Calculated properties

compound & space group & functional & theoretical energy band gap [eV] \\
\hline
Li$_8$TiO$_6$ & R$\bar{3}$ & PBE & 3.31 \\